First-principles data

formula	symmetry	system	functional	calculated band gap [eV]
C30H20	P-1	at 1 GPa	HSE06+D3	2.1